## Hf₅S₆Te₄ (P3m1), under biaxial strain of +2.25% in the (0001) plane
DFT-LDA results
DOS within ~0.4 eV of E_F: 0.267 states/eV per atom

## YAu₃B₂ (yttrium gold boride) (P6/mmm)
r²SCAN results
elastic stiffness constant C33: 217.0 GPa
elastic stiffness constant C44: 62.08 GPa
Poisson's ratio ν_H in the Hill approximation: 0.363
longitudinal sound velocity v_l (polycrystalline): 4.193 km/s
transverse elastic wave velocity in the polycrystal: 1.944 km/s
θ_D from elastic constants: 261.5 K

## α-antimony tritelluride, shear strain of +2.25% between the [1-100] and [0001] directions
r2SCANh results
computed lowest direct band-gap energy E_dir: 0.493 eV

## PbSn₄S₅ (lead tin sulfide) (C2/m)
r²SCAN results
⟨d_NN⟩ (S site, 6-fold coordination): 2.922 Å

## Ir₂SnPb₇ intermetallic (Cm), under biaxial strain of +1.5% in the (001) plane
r²SCAN results
largest Sn–ligand distance in the first coordination shell: 2.726 Å
lattice strain Δd/d_0 of the (001) planes: -1.056 %

## CdPt₂Al intermetallic (P4/mmm)
GGA-PBEsol results
remark: without LO-TO splitting
highest optical phonon frequency at Γ: 348 cm⁻¹

## Cr₃NiN (chromium nickel nitride) (P-4m2)
GGA-PBEsol results
elastic stiffness constant C33: 499.0 GPa
elastic stiffness constant C44: 65.59 GPa
highest Γ-point phonon frequency of the simulation cell: 779.7 cm⁻¹
Poisson's ratio ν_H in the Hill approximation: 0.327
longitudinal sound velocity v_l (polycrystalline): 7.652 km/s
transverse elastic wave velocity in the polycrystal: 3.877 km/s

## Ti6Ga2O (Fm-3m)
optB86b-vdW results
remark: doubtful: the gap is so narrow that the bands may be crossed or inverted
computed lowest direct band-gap energy E_dir: 0.147 eV

## ZrTa₂Mo₂C₅ (zirconium tantalum molybdenum carbide) (C2/m), under biaxial strain of +1% in the (100) plane
r²SCAN results
unit cell dimension a: 10.49 Å
unit-cell parameter b: 3.189 Å
cell length c: 7.937 Å
density: 10.18 g/cm³
average nearest-neighbor distance: 2.156 Å
shortest Zr–X distance (X in the first shell): 2.279 Å

## oxygen (P4₁2₁2), under 6 GPa pressure
PBEsol+D3 results
volume: 11.7 Å^3/atom

## Be₂Zn₃SSe₄ (I-4m2)
GGA-PBEsol results
remark: without LO-TO splitting
highest optical phonon frequency at Γ: 541 cm⁻¹

## Na₂YScTe₄ (sodium yttrium scandium telluride) (P2/m)
vdW-DF-C09 results
remark: doubtful: it includes the strain energy of another functional's geometry
formation energy: -1.32 eV atom⁻¹

## MnPt₄Ni₄ intermetallic (I4/mmm)
HSE results
magnetization M: 1.00 Bohr magnetons per atom

## V₂WO₈ (vanadium tungsten oxide) (Cmm2)
r²SCAN results
volume: 12.8 Å^3/atom

## ZrAu2Al (P63/mmc), -1.6% biaxial strain in the (0001) plane
r²SCAN results
volume: 18.2 Å^3/atom

## Sc4CoCu2Ga (R-3m)
r2SCAN+rVV10 results
DOS within ~0.2 eV of E_F: 0.583 states/eV per atom